DFT results

With BLYP, we obtain for the (100) surface of TiMnSb (P4/nmm) (6.1 Å film) (remark: doubtful) a net magnetic moment of 0.31 μB per atom.